Ru(0001) (clean surface), bis(ethylcyclopentadienyl)ruthenium adsorbed on a full inhibitor layer of 1-octanethiol (bound by OctSH → C8H17S* + ½ H2; 5.7 per nm²), less one molecule per cell,, 1.57 nm² cell, gas at 10 Pa / transition-state theory on rev-vdW-DF2//r²SCAN+rVV10 (remark: not checked against measurements; the reference layer relaxed to a lower form; with estimated vibrations) / log10 of the equilibrium site occupancy (fraction of sites) by the intact molecule at 250 °C, neglecting reactions -10.5
bare TiN(100), reaction W(CO)6 → W(CO)5* + CO* at a full inhibitor layer of aniline (bound by aniline → C6H6N* + ½ H2; 4.5 per nm²), 1.78 nm² cell / optB88-vdW//r²SCAN+rVV10 (remark: not checked against measurements; an unconfirmed saddle; its electronic state is in doubt) / activation barrier relative to the adsorbed state 2.29 eV
amorphous SiO2 film surface with an areal OH density of 4.1/nm², reaction O-H* + GaCl3 → O-GaCl2* + HCl at a full inhibitor layer of (dimethylamino)trimethylsilane (bound by SiMe3(NMe2) + H* → SiC3H9* + C2H7N; 2.8 per nm²), less one molecule per cell,, 1.45 nm² cell / rev-vdW-DF2//r²SCAN+rVV10 (remark: not checked against measurements; one patch of a glass that a learned potential made; the slab has a lower form) / ETS relative to the separated reactants -0.01 eV / activation barrier relative to the adsorbed state 0.85 eV / shift of the transition-state energy by the inhibitor, inhibited less uninhibited surface, each at its best site 0.34 eV / reaction energy to the adsorbed products, relative to the separated reactants -0.37 eV / ΔE_rxn (separated reactants → separated products) 0.04 eV
native cobalt oxide, modelled as wurtzite CoO(0001) with 5.7 bridging OH/nm², reaction O-H* + Mo(cht)(CO)3 → O-Mo(CO)3(cht·H)* (Mo(cht)(CO)3 = tricarbonyl(cycloheptatriene)molybdenum), 1.40 nm² cell / HSE06-D3(BJ)//r²SCAN+rVV10 (remark: r2SCAN+rVV10 missed its lab check on barriers; includes a rearrangement of the surface; the adsorbed molecule has a nearly broken bond) / activation barrier relative to the adsorbed state 1.47 eV